Simulation summary

HSE06 predicts that neutral Ni_i in tetragonal SrNiSi (P4/nmm, tetragonal) (24-atom supercell, referenced to the pure elements) (remark: doubtful: it includes the strain energy of another functional's geometry) has a formation energy E_f of 0.38 eV.

SCAN+rVV10 gives rhombohedral aluminium telluride (R-3, rhombohedral) a calculated band-gap energy of 0.16 eV. Experimentally, Al2Te3 (phase not stated) has a band gap of 2.4 eV.

MS-PBEl gives the (11-20) face of trigonal Na2CdSTe (P3m1, trigonal) (6.8 Å thick) an IP of 4.83 eV.

PBEsol gives orthorhombic Sr2OSe (Cmcm, orthorhombic) a volume per atom of 24.8 Å3/atom.

SevenNet-0 (machine-learned potential) predicts that the (010) surface of In2GeTe6 (C2/c) (13.4 Å film) has an E_surf of 0.07 J m⁻².

r2SCAN+D3(BJ)-ATM gives a neutral Nb vacancy (site 1 of 5) in Nb14ZnSn (P4/mmm) (32-atom cell) a near-Fermi-level density of states (DOS, window half-width ≈ 0.4 eV) of 0.973 states/eV per atom.

r2SCAN gives Mg2IrAl3 (P63/mmc) a volume per atom of 16.6 Å3/atom.

r2SCAN gives the (001) face of monoclinic lutetium orthotantalate (C2/m, monoclinic) (13.4 Å thick) a calculated band-gap energy of 3.92 eV.

rigid-ion Morse (force field) predicts that triclinic SrCaGe4O10 (P1, triclinic) (remark: doubtful) has a S-wave velocity of the polycrystalline material of 3.191 km s⁻¹ and a Θ_D (elastic) of 464.2 K.

mBEEF predicts that Cd_Au in hexagonal SrAu2Ga (P6_3/mmc, hexagonal) (1 in every 16 substituted) has a near-Fermi-level density of states (DOS, window half-width ≈ 0.4 eV) of 0.440 states/eV per atom.

r2SCAN predicts that neutral Zn_Hg (site 3 of 5) in triclinic Hg5ZnSeTe5 (P1, triclinic) (36-atom supercell, referenced to the pure elements) has a formation energy E_f of -0.68 eV.

WC predicts that P_Te (site 1 of 4) in triclinic MgBeCd2Te4 (P1, triclinic) (1 in every 16 substituted) (remark: doubtful: it includes the strain energy of another functional's geometry) has a substitution energy of 1.35 eV.

r2SCAN+rVV10 predicts that the (101) face of tetragonal Co2CuAl4 (I4/mmm, tetragonal) (11.0 Å thick) has a calculated band-gap energy of 0.00 eV.

PBEsol predicts that Ga substituting for Al (next to 9 Al and 3 Ni) in NiAl (P-3m1) (1 in 27) has a substitution energy of 0.18 eV.

r2SCAN gives orthorhombic Y4S3O4 (Amm2, orthorhombic) a calculated band-gap energy of 2.44 eV.

AM05 predicts that SnGe6 (R-3m) has a near-Fermi-level density of states (DOS, window half-width ≈ 0.4 eV) of 0.064 states/eV per atom.